First-principles data

[RPBE] Ir_5 on TiN(111) whose next N layer is fully replaced by O, lowest total energy among the structures sampled, no cluster-surface reaction (remark: the same calculation in r2SCAN+rVV10 missed its lab check; rests on an intact structure that is metastable against reacting with the surface; a cluster changed between flat and heaped in this method; an idealized termination): binding energy per atom against isolated adatoms (positive if bound) = 2.82 eV, energy to detach one atom as an isolated adatom = 3.21 eV, energy per atom relative to the bulk metal = 2.81 eV, binding energy per atom against free atoms (positive if bound) = 3.72 eV
[rev-vdW-DF2] Al 2-mer on clean Si(100) reconstructed p(2×2) with buckled dimers, lowest total energy among the structures sampled, no cluster-surface reaction (remark: the same calculation in r2SCAN+rVV10 missed its lab check): binding energy per atom against isolated adatoms (positive if bound) = 0.51 eV, energy to detach one atom as an isolated adatom = 1.03 eV, energy per atom relative to the bulk metal = -0.11 eV, binding energy per atom against free atoms (positive if bound) = 3.46 eV
[HSE06+D3(BJ)//r2SCAN+rVV10] Co4 adsorbed on CH3-terminated α-cristobalite SiO2(101) (4.9 Si-CH3/nm²), lowest total energy among the structures sampled, no cluster-surface reaction (remark: the same calculation in r2SCAN+rVV10 missed its lab check; rests on an intact structure that is metastable against reacting with the surface; the program warned about an electronic state): binding energy per atom against isolated adatoms (positive if bound) = 1.03 eV